First-principles data

Compound	Symmetry	Method	Remark	Energy of mixing from Pb6STe5 and Pb6SSe5 in the C2/m structure [meV/atom]
monoclinic Pb6STeSe4	Cm, monoclinic	DFT-LDA	doubtful: it includes the strain energy of another functional's geometry	3.751